Within transition-state theory on rev-vdW-DF2//r2SCAN+rVV10, the reaction MoO2(acac)2 → MoO(acac)2* + O* (MoO2(acac)2 = bis(acetylacetonato)dioxomolybdenum) at a full inhibitor layer of acetic acid (bound by AcOH → C2H3O2* + ½ H2; 7.4 per nm²) on bare tungsten(110) (1.48 nm² periodic slab, gas held at 10 Pa) (remark: not checked against measurements; from a constrained structure, not a true saddle; the final products' energy is unknown; the inhibitors move aside, over an unknown barrier; with estimated vibrations) is found to have a base-10 logarithm of the per-site net rate in s⁻¹ at 150 °C, assuming no competing reactions of -54.6, a base-10 logarithm of the per-site net rate in s⁻¹ at 250 °C, assuming no competing reactions of -45.3 and a base-10 logarithm of the per-site net rate in s⁻¹ at 350 °C, assuming no competing reactions of -38.9. Within transition-state theory on optB88-vdW//r2SCAN+rVV10, the reaction O-H* + Ru(tmm)(CO)3 → O-Ru(CO)3(tmm·H)* (Ru(tmm)(CO)3 = tricarbonyl(trimethylenemethane)ruthenium) at a full inhibitor layer of benzoic acid (bound by PhCOOH + OH* → C7H5O2* + H2O; 3.4 per nm²) on amorphous SiO2 with 4.1 OH per 100 Å² of surface (1.45 nm² periodic slab, gas held at 10 Pa) (remark: not checked against measurements; from a constrained structure, not a true saddle; one patch of a glass that a learned potential made; other bonds change too; the final products' energy is unknown; the slab has a lower form; with estimated vibrations) is found to have a base-10 logarithm of the per-site net rate in s⁻¹ at 150 °C, assuming no competing reactions of -29.0, a base-10 logarithm of the per-site net rate in s⁻¹ at 250 °C, assuming no competing reactions of -23.8 and a base-10 logarithm of the per-site net rate in s⁻¹ at 350 °C, assuming no competing reactions of -20.2. Within transition-state theory on optB88-vdW//r2SCAN+rVV10, the reaction Hf(NEtMe)4 → HfC12H32N4(H)* (in which the surface's O-H bond parts, with what it took from the surface in brackets; Hf(NEtMe)4 = tetrakis(ethylmethylamido)hafnium) at a full inhibitor layer of aniline (bound by aniline + OH* → C6H6N* + H2O; 4.2 per nm²) on amorphous HfO2 with 6.7 OH per 100 Å² of surface (1.19 nm² periodic slab, gas held at 10 Pa) (remark: not checked against measurements; a product has no bond to the surface, and might desorb; a surface atom is drawn up, over an unknown barrier; an unconfirmed saddle; crowded by its periodic images; one patch of a glass that a learned potential made; the product can fall back, so it assumes a further step that takes 1 s; with estimated vibrations) is found to have a base-10 logarithm of the per-site net rate in s⁻¹ at 150 °C, assuming no competing reactions of -25.3, a base-10 logarithm of the per-site net rate in s⁻¹ at 250 °C, assuming no competing reactions of -24.0 and a base-10 logarithm of the per-site net rate in s⁻¹ at 350 °C, assuming no competing reactions of -23.1. The reaction CCTBA → Co2(CO)5(C6H10)* + CO* (CCTBA = dicobalt hexacarbonyl tert-butylacetylene) at a full inhibitor layer of butanethiol (bound by BuSH → C4H9S* + ½ H2; 5.6 per nm²), less one molecule per cell, on bare (100) face of TiN (1.78 nm² periodic slab, gas held at 10 Pa) was studied in transition-state theory on r2SCAN+rVV10 (remark: not checked against measurements; from a constrained structure, not a true saddle; its electronic state is in doubt; the final products' energy is unknown; the reference layer relaxed to a lower form; with estimated vibrations), where its base-10 logarithm of the per-site net rate in s⁻¹ at 150 °C, assuming no competing reactions equals -53.9, its base-10 logarithm of the per-site net rate in s⁻¹ at 250 °C, assuming no competing reactions equals -44.0 and its base-10 logarithm of the per-site net rate in s⁻¹ at 350 °C, assuming no competing reactions equals -37.3.